Calculations on the layered perovskite NaLaTiO$_{4}$ (100) surface (3.7 Å slab) with r2SCAN yield a surface energy per unit area of 0.8 J/m2.

Calculations on the Y$_{5}$RuCu$_{4}$ (101) surface in P4/mmm, No. 123 (10.0 Å slab) with r2SCAN yield a surface energy per unit area of 1.5 J/m2.

Calculations on the Na$_{2}$TlPO$_{4}$ (100) surface in I-42m, No. 121 (14.1 Å slab) with r2SCAN yield a surface energy per unit area of 0.6 J/m2.

With r2SCAN+SOC, we obtain for the MoPt$_{3}$Cu$_{2}$ (101) surface in P4/mmm, No. 123 (10.7 Å slab) (remark: doubtful: it includes the strain energy of another functional's geometry) a surface energy per unit area of 2.2 J/m2.

With LDA, we obtain for the (11-20) surface plane of potassium hexafluoroplatinate(V) in R-3, No. 148 (7.4 Å slab) (remark: doubtful: it includes the strain energy of another functional's geometry) a surface energy per unit area of 0.3 J/m2.

Calculations on the Cd$_{3}$Zn$_{2}$Te$_{5}$ (100) surface in I-4m2, No. 119 (6.7 Å slab) with HSE06 yield a surface energy per unit area of 0.3 J/m2.

Calculations on the (100) surface of Rh3NiB2 in C2/m (16.4 Å film) with N12 (remark: doubtful: it includes the strain energy of another functional's geometry) yield a surface energy per unit area of 2.4 J/m2.

With r2SCAN+SOC, we obtain for the WPd$_{12}$ (001) surface in Im-3, No. 204 (7.3 Å slab) (remark: doubtful: it includes the strain energy of another functional's geometry) a surface energy per unit area of 1.8 J/m2.

With LDA, we obtain for the Au$_{2}$Ag$_{8}$Zn (110) surface in C2/m, No. 12 (7.8 Å slab) (remark: doubtful: it includes the strain energy of another functional's geometry) a surface energy per unit area of 1.6 J/m2.

With PET-MAD-S 1.6 (machine-learned potential), we obtain for the AuCuSn$_{2}$ (11-20) surface in R-3, No. 148 (3.7 Å slab) a surface energy per unit area of 0.6 J/m2.

With PBEsol, we obtain for the Ag$_{5}$Sn (010) surface in C2/m, No. 12 (8.8 Å slab) a surface energy per unit area of 1.0 J/m2.

With HSE06, we obtain for the Sc$_{2}$SbSe (11-20) surface in P-6m2, No. 187 (9.8 Å slab) (remark: doubtful: it includes the strain energy of another functional's geometry) a surface energy per unit area of 0.9 J/m2.

With r2SCAN, we obtain for the (101) surface of Ag9Cu in P4/m (13.5 Å film) a surface energy per unit area of 1.1 J/m2.

Calculations on the (100) surface of SrScPd2Al in I-4m2 (4.3 Å film) with vdW-DF (remark: doubtful: it includes the strain energy of another functional's geometry) yield a surface energy per unit area of 1.1 J/m2.

Calculations on the Pb$_{2}$Sn$_{2}$SeTe$_{3}$ (100) surface in C2/m, No. 12 (14.5 Å slab) with PBEsol yield a surface energy per unit area of 0.4 J/m2.

With r2SCAN, we obtain for the (110) surface of B2NP in Pmc21 (10.0 Å film) a surface energy per unit area of 0.4 J/m2.

With PBEsol, we obtain for the (100) surface of YScAs in P4/nmm (8.1 Å film) a surface energy per unit area of 1.3 J/m2.

Calculations on the BaMnWO$_{6}$ (11-20) surface in P312, No. 149 (7.6 Å slab) with HSE06 yield a surface energy per unit area of 0.8 J/m2.

With r2SCAN+D3(BJ), we obtain for the (001) surface of Ca2AgN in Cmcm (9.8 Å film) a surface energy per unit area of 0.8 J/m2.

Calculations on the AgIn$_{4}$ (110) surface in I4/m, No. 87 (14.6 Å slab) with optB88-vdW (remark: doubtful: it includes the strain energy of another functional's geometry) yield a surface energy per unit area of 0.5 J/m2.

Calculations on the hexagonal potassium bismuthide (0001) surface in P6$_{3}$/mmc, No. 194 (10.9 Å slab) with LDA (remark: doubtful: it includes the strain energy of another functional's geometry) yield a surface energy per unit area of 0.3 J/m2.

Calculations on the lutetium scandate (11-20) surface in P6$_{3}$/mmc, No. 194 (5.3 Å slab) with r2SCAN yield a surface energy per unit area of 1.6 J/m2.

With HSE06, we obtain for the Y$_{4}$RuCu$_{2}$Zn (11-20) surface in R-3m, No. 166 (4.9 Å slab) (remark: doubtful: it includes the strain energy of another functional's geometry) a surface energy per unit area of 1.1 J/m2.

With PBEsol, we obtain for the ZnAlPS (11-20) surface in R3m, No. 160 (9.6 Å slab) a surface energy per unit area of 0.8 J/m2.